According to rev-vdW-DF2, an ordered monolayer of the phosphonic acid C12H24F3O3P (R-PO(OH)2 → RPO3H* + ½ H2, R = 12,12,12-trifluorododecyl) on clean Pt(111) single-crystal surface (molecular coverage 5 nm⁻², 1 per periodic cell) (remark: this kind of calculation missed its lab check; includes a rearrangement of the surface) has a d_SAM (top uncoated-surface atom to top adsorbate atom, excl. H) of 17.7 angstrom.
At the r²SCAN+rVV10 level, Ru(EtCp)2 adsorbed on fluorinated monoclinic HfO2(001), with 7.6 bridging F per nm² (adsorbed without dissociation, 0.95/nm²) (remark: not checked against measurements; one of several forms of this termination; the surface is metastable, as it has a lower form) shows an energy of adsorption, negative when adsorption is favorable of -1.03 eV.
At the LAK with a full core hole on r²SCAN geometries level, an O atom (neighbours Zn at 1.99 Å (which has 4 O), Zn at 2.03 Å (4 O), Zn at 2.05 Å (4 O), In at 2.11 Å (5 O)) in amorphous In-Ga-Zn oxide (In:Ga:Zn = 1:3:2) (defect-free, quenched sample 5, 1 eV broadening, energy scale calibrated to ZnO's measured peak) (remark: such values missed their lab check; a learned potential made the glass) shows an onset energy of the oxygen K-edge NEXAFS spectrum at the 0.25 Mb level of 531.62 eV, a spectral centroid Ec of the oxygen K-edge absorption in the range 528 to 548 eV of 538.34 eV, an O K-edge NEXAFS peak position (1st of 3) of 533.5 eV, an energy of the 2nd of 3 peaks in the O K-edge XANES of 536.6 eV and an energy of the 3rd of 3 peaks in the O K-edge XAS spectrum of 543.9 eV.
At the HSE06 ΔSCF on r²SCAN+rVV10 geometries level, a surface O atom (bonded to Si, and to Si of the adsorbate; accepting an H bond from O; 0.1 Å above the adsorbate-free surface's top heavy atom) beside the adsorbed product of the step O-SiH(NMe2)2* + O3 → O-Si(NMe2)2(OOOH)* (earlier: SiH(NMe2)3 binds at O-H and loses NMe2 as HNMe2) on (101) surface of α-cristobalite SiO2 with a single-silanol density of 4.9 nm⁻² (θ = 0.61 nm⁻²) (remark: its lab check passed, but had no case like this; the product may have lower forms) shows an O 1s BE (vs. E_vac of the adsorbate-free surface, one-point calibration to experiment) of 538.13 eV and an O 1s CLS relative to the substrate component of 0.18 eV.
According to r2SCAN meta-GGA, diffusion of interstitial indium in titanium carbide (#225) has a Bader charge of In in the lowest-energy configuration of 0.11 e, a local magnetic moment on In in the most stable configuration of 0 μB, a relaxation volume in the lowest-energy state of 24.9 Å³, a shortest In–C interatomic distance in the most stable configuration of 2.20 angstrom and a shortest In–Ti interatomic distance in the most stable configuration of 2.42 angstrom.
At the optB86b-vdW on r²SCAN geometries level, an Ir_N center in Nb4N3 (#139) (most favorable crystallographically distinct site, rich conditions limited only by the pure elements or spontaneous vacancies, no other intermetallics or compounds included) (remark: not checked against measurements) shows a heat of solution of bulk iridium at the Nb-rich limit of 4.34 eV and a heat of solution of bulk iridium at the N-rich limit of 7.03 eV.
According to r2SCAN meta-GGA, the Te_Si–Se_Si pair in silicon (μ_tot(q = +1) = 1 μB, μ_tot(q = 0) = 0 μB) (remark: depends on the cell's size; such values missed their lab check) has a Franck–Condon shift dFC in charge state +1, from the geometry of charge state 0 of 0.01 eV, a dimensionless Huang–Rhys coupling constant S for the defect relaxing in charge state +1 from its charge 0 geometry of 0.82, an effective harmonic phonon energy of the q = +1 potential energy curve in the +1/0 configuration coordinate diagram of 14 meV, a Franck–Condon shift dFC in charge state 0, from the geometry of charge state +1 of 0.01 eV, a dimensionless Huang–Rhys coupling constant S for the defect relaxing in charge state 0 from its charge +1 geometry of 0.81 and an effective harmonic phonon energy of the q = 0 potential energy curve in the +1/0 configuration coordinate diagram of 14 meV.
At the r²SCAN with half a core hole level, the mean spectrum of 8 random O atoms in a-InGaZnO4 obtained at a quenching rate of 270 K ps⁻¹ (quenched, defect-free, sample ID 7, 1 eV broadening applied, energy calibrant: measured ZnO peak) (remark: not checked against measurements; a learned potential made the glass) shows an O K-edge σ_abs at peak 1 of 2 of 0.96 Mb and an O K-edge XANES peak height (absolute cross section, 2nd of 2 peaks) of 0.93 Mb.
According to RPBE on rescaled r²SCAN geometries, a free-standing 1.06 nm thick (100) film of TiN (Fm-3m) (5 atomic layers, with 5.6 Cl atoms/nm² adsorbed in an ordered layer on the top face) (remark: not checked against measurements) has a [E(slab + n Cl) − E(slab) − (n/2) E(Cl2)]/n without ZPE of -1.88 eV.
At the rev-vdW-DF2//r²SCAN+rVV10 level, the etch reaction LaF3(s) + 3 Hdmae(g) → La(dmae)3(g) + 3 HF(g) (dmae = 2-dimethylaminoethoxide) of LaF3 bulk (P-3c1) (remark: only r2SCAN+rVV10 has a lab check's verdict) shows a net reaction energy per atom removed of 4.55 eV.
At the optB88-vdW//rev-vdW-DF2 level, Al(CH3CH(CH2)CH3)2F on Al-terminated NiAl(100) (remark: the same calculation in rev-vdW-DF2 missed its lab check; some starts fell apart, so it may be short-lived) shows an Ead (negative = bound) of -2.57 eV and a reaction energy to form it from solid aluminum and gaseous CH4, HF and H2 of 0.97 eV.
At the r2SCAN meta-GGA level, an O atom (bonded to 3 Ga; 2.77 Å from the defect) at an O vacancy (charge 0; the missing O was bonded to 3 Ga; nearest metals Ga at 1.5 Å, Ga at 1.7 Å, Ga at 1.9 Å, Ga at 3.6 Å and Ga at 3.6 Å) in amorphous In-Ga mixed oxide with a molar In-to-Ga ratio of 1:5 (remark: not checked against measurements; a learned potential made the glass; with the core hole its sign may differ) shows an initial-state O 1s core-level shift (CLS) from the mean O binding energy in the defect-free film of -0.49 eV and an initial-state O 1s core-level binding energy shift relative to the same atom in the defect-free structure of -0.22 eV.